Calculations on the (010) facet of potassium gold cobalt oxide (K2AuCoO4) (space group Amm2) (11.1 Å slab) with r²SCAN yield a total magnetic moment per atom of 0.25 μB per atom.
With r²SCAN, we obtain for an ultrathin sheet of CrISe (space group P21/m) (layer count 2) a total magnetic moment per atom of 1.00 μB per atom.
Calculations on the (110) surface of Ni5Ge (space group Cmme) (8.1 Å film) with GGA-PBEsol yield a total magnetic moment per atom of 0.19 μB per atom.
With HSE12s, we obtain for the (100) facet of manganese silver sulfide (MnAg3S4) (space group I-42m) (14.0 Å slab) a total magnetic moment per atom of 0.25 μB per atom.
With HSEsol, we obtain for the (10-10) facet of gadolinium lanthanum oxide (GdLa2O3) (space group P-3m1) (9.2 Å slab) a total magnetic moment per atom of 1.21 μB per atom.
With WC, we obtain for the (100) facet of FeCo5Ni2 intermetallic (space group I4/mmm) (6.9 Å slab) a total magnetic moment per atom of 1.60 μB per atom.
With HSE, we obtain for the (100) facet of rubidium nickel bromide (Rb2NiBr5) (space group I4mm) (14.9 Å slab) a total magnetic moment per atom of 0.12 μB per atom.
Calculations on PdMnNi3 intermetallic (space group Imm2) with GGA-PBEsol yield a total magnetic moment per atom of 1.08 μB per atom.
Calculations on the (110) facet of lithium barium ruthenium oxide (LiBa2RuO6) (space group Fm-3m) (11.3 Å slab) with r²SCAN yield a total magnetic moment per atom of 0.10 μB per atom.
With HISS, we obtain for the (110) surface of Sc4TiIn5 (space group P4/mmm) (8.8 Å film) a total magnetic moment per atom of 0.02 μB per atom.
Calculations on the (110) facet of Bi2Br2MgMnS4 (space group C2/m) (11.1 Å slab) with PBEsol+U (remark: not the ground state) yield a total magnetic moment per atom of 0.50 μB per atom.
Calculations on the (101) surface of ScTa4Fe5 (space group P4/mmm) (8.9 Å film) with r²SCAN yield a total magnetic moment per atom of 0.72 μB per atom.
Calculations on CuPd4O8 (space group R3m) with GGA-PBEsol yield a total magnetic moment per atom of 0.02 μB per atom.
Calculations on the (001) facet of DyNiIn2 intermetallic (space group Cmcm) (3.7 Å slab) with r2SCAN+SOC yield a total magnetic moment per atom of 1.30 μB per atom.
Calculations on the (100) facet of potassium nickel chloride (K2NiCl4) (space group I4/mmm) (11.8 Å slab) with HSE (remark: doubtful: the cells may be in different spin or electronic states, so their differences needn't come from the stated change) yield a total magnetic moment per atom of 0.23 μB per atom.
With vdW-DF-cx, we obtain for an ultrathin sheet of niobium rhenium selenide (Nb3ReSe8) (space group Cm) (layer count 2) a total magnetic moment per atom of 0.00 μB per atom.
Calculations on Fe6Pt5Ni intermetallic (space group Immm) with GGA-PBEsol yield a total magnetic moment per atom of 1.60 μB per atom.
With BEEF-vdW, we obtain for the (001) surface of MnSbTe (space group P21/c) (5.9 Å film) a total magnetic moment per atom of 0.84 μB per atom.
With DFT-LDA, we obtain for the (110) surface of MnRhSb (space group F-43m) (10.6 Å film) a total magnetic moment per atom of 1.21 μB per atom.
Calculations on the (110) facet of Heusler Co2GaNb (6.2 Å slab) with BEEF-vdW yield a total magnetic moment per atom of 0.03 μB per atom.
Calculations on the (10-10) facet of Nb2CrFe3 intermetallic (space group P63/mmc) (8.3 Å slab) with r²SCAN (remark: doubtful) yield a total magnetic moment per atom of 0.88 μB per atom.
With r2SCAN+rVV10, we obtain for the (110) facet of chromium arsenide (CrAs2) (space group Cmc21) (8.8 Å slab) a total magnetic moment per atom of 0.82 μB per atom.
Calculations on manganese iron cobalt germanide (Mn5Fe7Co2Ge2) (space group Pm) with HSE yield a total magnetic moment per atom of 2.59 μB per atom.
With r²SCAN, we obtain for the (100) facet of Mn3Pd7 intermetallic (space group C2/m) (13.6 Å slab) (remark: not the ground state) a total magnetic moment per atom of 1.45 μB per atom.
Calculations on the (001) surface of CoI2O6 (space group P21) (9.3 Å film) with LDA+U yield a total magnetic moment per atom of 0.33 μB per atom.
With HSE12s, we obtain for the (110) surface of Fe4Ge (space group I4/m) (13.1 Å film) a total magnetic moment per atom of 2.44 μB per atom.
With r2SCAN+rVV10, we obtain for an ultrathin sheet of manganese tin selenide (MnSnSe4) (space group P2/m) (thickness 1 layer) a total magnetic moment per atom of 0.50 μB per atom.
Calculations on the (110) surface of ScTiCo2 (space group P4/mmm) (8.4 Å film) with DFT-LDA yield a total magnetic moment per atom of 0.00 μB per atom.
With PBEsol+SOC, we obtain for the (11-20) surface of MnFe (space group P-6m2) (4.9 Å film) (remark: doubtful) a total magnetic moment per atom of 1.04 μB per atom.
Calculations on cobalt copper chromium sulfide (CoCuCrS4) (space group P222) with vdW-DF-C09 yield a total magnetic moment per atom of 0.23 μB per atom.
With HSE, we obtain for an ultrathin sheet of yttrium iron fluoride (YFeF6) (space group C2/m) (thickness 1 layer) a total magnetic moment per atom of 0.62 μB per atom.
Calculations on a (101)-cut slab of Co2PtNi2Al5 intermetallic (thickness: approx. 8 Å, indexing: ordered cell, substitution: Si for outermost Al) with GGA-PBEsol yield a total magnetic moment per atom of 0.13 μB per atom.